According to r²SCAN+U, Mg3FeO4 (space group Pm-3m) has a density ρ of 4.18 g/cm3 and an energy above the convex hull of competing phases of 19 meV per atom. At the r2SCAN level, the (2 3 1) RePt4 surface (space group I4/m) shows a work function φ of 5.3 eV. According to r2SCAN, the (1 0 2) Zn15Hf16RuO48 surface (space group P1) (remark: may be polar) has a surface energy per unit area of 1.6 J/m^2. At the r²SCANh level, Sc2Se2S (space group C2/m) shows an E_f of -2.1 eV per atom. At the r2SCAN level, Mo6NiZn3N2 (space group P1) shows a net magnetization of 0.0 μ_B/atom. According to PBE0, K2NiF4-type dicalcium silicate has a theoretical band gap of 6.9 eV. At the r2SCAN level, Zn2TeS (space group Cm) shows a theoretical band gap of 1.6 eV. Experimentally, ZnS0.5Te0.5 (alloy) has a band gap of 2.36 eV. At the optB86b-vdW level, Mo3SeF24 (space group Fm-3m) shows a V/N of 18 A^3/atom.